Computed values

Q: What does r2SCAN+SOC give for Sc3Hf2N4 in C2/m (remark: doubtful: it includes the strain energy of another functional's geometry)?
A: The formation enthalpy is -1.9 eV per atom.

Q: What does HSE06 give for hexagonal barium metatitanate in #194?
A: The formation enthalpy is -3.2 eV per atom.
In the lab, BaTiO3 (P4mm) shows a formation enthalpy of -1659.8 kJ/mol (298 K).

Task: estimate the r²SCAN result for Zn₂Sn₂P₂BiSb in #1.
Answer: formation enthalpy -0.1 eV per atom

Q: What does HSE06 give for Mg₄NbPd₅ in #123 (remark: doubtful: it includes the strain energy of another functional's geometry)?
A: The formation enthalpy is -0.7 eV per atom.

Task: estimate the GGA-PBEsol result for TaNbMo2As8 in Pm.
Answer: formation enthalpy -0.4 eV per atom

Q: What does vdW-DF2 give for Ti₂Pd₃ in #63 (remark: doubtful: it includes the strain energy of another functional's geometry)?
A: The formation enthalpy is -0.5 eV per atom.

Q: What does MACE-MPA-0 (machine-learned potential) give for PtNi₂Cu₃ in #156?
A: The formation enthalpy is 0.0 eV per atom.

Task: estimate the TPSS result for BaHfSe₃ in #2 (remark: doubtful: it includes the strain energy of another functional's geometry).
Answer: formation enthalpy -1.7 eV per atom

Q: What does SevenNet-0 (machine-learned potential) give for MnCo₄ in #87?
A: The formation enthalpy is 0.0 eV per atom.

Q: What does GGA-PBEsol give for Cu₄InGaAl₂S₈ in #38?
A: The formation enthalpy is -0.7 eV per atom.

Task: estimate the WC result for MgZn2Al3Sb3Te3 in Cm.
Answer: formation enthalpy -0.3 eV per atom

Task: estimate the PBEsol+D3 result for Au2HgGeS4 in Pmn21 (remark: doubtful: it includes the strain energy of another functional's geometry).
Answer: formation enthalpy -0.1 eV per atom

Task: estimate the SOGGA result for RhPt₂Ni₂Al₅ in #123 (remark: doubtful: it includes the strain energy of another functional's geometry).
Answer: formation enthalpy -0.8 eV per atom

Task: estimate the rMS-RPBEl result for VCr₂Mn in #216 (remark: doubtful: it includes the strain energy of another functional's geometry).
Answer: formation enthalpy -0.1 eV per atom

Q: What does GGA-PBEsol give for In₂Al₅GaP₆Sb₂ in #8?
A: The formation enthalpy is -0.3 eV per atom.

Q: What does LDA give for ordered Ta₀.₆Nb₀.₄N in #187 (remark: doubtful: it includes the strain energy of another functional's geometry)?
A: The formation enthalpy is -1.8 eV per atom.

Task: estimate the GGA-PBEsol result for Sc₅IrZn₄ in #123.
Answer: formation enthalpy -0.5 eV per atom

Task: estimate the r2SCAN-L result for AgCu₉ in #47 (remark: doubtful: it includes the strain energy of another functional's geometry).
Answer: formation enthalpy 0.0 eV per atom

Q: What does r2SCAN+D3(BJ) give for Mg₂CdZnO₄ in #156 (remark: doubtful: it includes the strain energy of another functional's geometry)?
A: The formation enthalpy is -2.1 eV per atom.

Task: estimate the HSE06 result for Ba4Na4SeS3F4 in I4mm.
Answer: formation enthalpy -2.5 eV per atom

Task: estimate the PET-OMat-S (machine-learned potential) result for Ir₃Co₄ in #139.
Answer: formation enthalpy 0.1 eV per atom

Task: estimate the SevenNet-l3i5 (machine-learned potential) result for TaIrCu₂Ni₂ in #44.
Answer: formation enthalpy -0.2 eV per atom

Q: What does r²SCAN give for BaSrAg2Au2Sn2Se8 in P2?
A: The formation enthalpy is -0.8 eV per atom.

Task: estimate the GGA-PBEsol result for MgAg₂TiS₄ in #82.
Answer: formation enthalpy -0.8 eV per atom

Q: What does r²SCAN give for ZrTi₂SnSe₈ in #12 (remark: doubtful: it includes the strain energy of another functional's geometry)?
A: The formation enthalpy is -1.1 eV per atom.

Task: estimate the r2SCAN+SOC result for BaRhPt2Ga4 in R-3m (remark: doubtful: it includes the strain energy of another functional's geometry).
Answer: formation enthalpy -0.7 eV per atom

Task: estimate the HSE06 result for Mg₃CuS₂Te₂ in #5 (remark: doubtful: it includes the strain energy of another functional's geometry).
Answer: formation enthalpy -0.9 eV per atom

Q: What does r2SCAN+SOC give for AuAgIn in #107 (remark: doubtful: it includes the strain energy of another functional's geometry)?
A: The formation enthalpy is -0.1 eV per atom.

Q: What does r²SCAN give for Mg3CdGe2 in Pn-3m?
A: The formation enthalpy is -0.2 eV per atom.

Task: estimate the TM result for Ba2Au6Tl3In3 in Pm (remark: doubtful: it includes the strain energy of another functional's geometry).
Answer: formation enthalpy -0.4 eV per atom

Task: estimate the GGA-PBEsol result for TaAu₂Cu in #123.
Answer: formation enthalpy -0.1 eV per atom

Q: What does OFR2 give for BaCa₂Mg₉ in #166 (remark: doubtful: it includes the strain energy of another functional's geometry)?
A: The formation enthalpy is -0.1 eV per atom.